Simulation summary

* KCuO (Cmcm): hybrid DFT (HSE06) net magnetic moment 0.00 μB/atom
* TiWMoC₃ (R3m): DFT (r2SCAN) net magnetic moment 0.00 μB/atom
* La₄PSe₃ (I4/mmm): r2SCAN+rVV10 net magnetic moment 0.00 μB/atom
* MgCl2 (R-3m): DFT-PBE net magnetic moment 0.00 μB/atom
* CsSnBrCl₂ (P2₁/c): r2SCAN+rVV10 net magnetic moment 0.00 μB/atom
* NaTaW₂S₆ (P6̄2m): DFT (r2SCAN) net magnetic moment 0.00 μB/atom
* SbAsO₄ (P2₁/m): DFT-PBEsol net magnetic moment 0.00 μB/atom
* NaZnNb3O9 (P3c1): DFT (r2SCAN) net magnetic moment 0.00 μB/atom
* ZrGa₂Al (I4/mmm): DFT (r2SCAN) net magnetic moment 0.00 μB/atom
* LaNiP (P6̄m2): r2SCAN+rVV10 net magnetic moment 0.00 μB/atom
* CuInSi₂As₄ (I4̄): hybrid DFT (HSE06) net magnetic moment 0.00 μB/atom
* Cs₂SrI₂Cl₂ (I4/mmm): r2SCAN+rVV10 net magnetic moment 0.00 μB/atom